Calculated properties

When the (1 0 0) surface of II-Ni4Nb2O9 is calculated with DFT-r2SCAN, the ionization potential is 5.6 eV.